freestanding GeO2 thin film with (001) surfaces and 6 cation layers derived from the orthorhombic α-PbO2-type structure (Pbcn), Miller indices referred to a 4.3 × 5.3 × 4.8 Å cell, 2×1 surface cell, 2 HF adsorbed per 46 Å² cell on each surface / one-shot HSE06 on r2SCAN+rVV10 orbitals and geometries (remark: not checked against measurements; sensitive to the arrangement of H; the k-mesh can miss a band edge) / VBM depth below the mean vacuum level of the two faces 9.25 eV / electron affinity E_vac − EC (avg. of both sides) 5.49 eV / theoretical band-gap energy (counting any surface states) 3.8 eV
freestanding ZrO2 membrane with (111) faces and 6 cation layers, derived from the monoclinic P21/c polymorph, bare, doped with 1 La for Zr and 1 interstitial H per 49 Å² cell, dopants in the middle layers / r2SCAN+rVV10 (remark: not checked against measurements; the k-mesh can miss a band edge) / ionisation energy on the higher-vacuum-level side 7.10 eV / ionisation potential referenced to the lower of the two faces' vacuum levels 7.06 eV / electron affinity (EA) at the higher-vacuum-level face 2.95 eV / electron affinity χ at the face with the lower vacuum level 2.90 eV / theoretical band-gap energy (counting any surface states) 4.2 eV
isolated slab with 8 metal-atom layers built from bulk P42/nmc Hf0.5Zr0.5O2 in the (101) orientation, planes indexed in a 3.6 × 3.6 × 5.2 Å lattice, alternating hafnium and zirconium planes, 2 F replacing oxygen at each of 4 site(s) per 45 Å² per face / r2SCAN+rVV10 (remark: the same calculation in HSE06 missed its lab check; it may have no barrier to the lower form; only metastable; the k-mesh can miss a band edge) / bulk-referenced ionization potential on the side with the higher vacuum level 8.33 eV / ionization energy (IE) from the bulk VBM to the lower of the two faces' vacuum levels 8.23 eV
isolated slab with 6 metal-atom layers built from bulk Fm-3m ZrO2 in the (100) orientation, 26 Å² surface cell, 2 H2O added to each of the top and bottom faces / one-shot HSE06 on r2SCAN+rVV10 orbitals and geometries (remark: not checked against measurements; the film left that phase as it relaxed, and what it became depends on the search; sensitive to the arrangement of H; the k-mesh can miss a band edge) / ionisation energy on the higher-vacuum-level side 6.69 eV / ionisation potential referenced to the lower of the two faces' vacuum levels 6.65 eV / electron affinity (EA) at the higher-vacuum-level face 0.95 eV / electron affinity χ at the face with the lower vacuum level 0.91 eV / theoretical band-gap energy (counting any surface states) 5.8 eV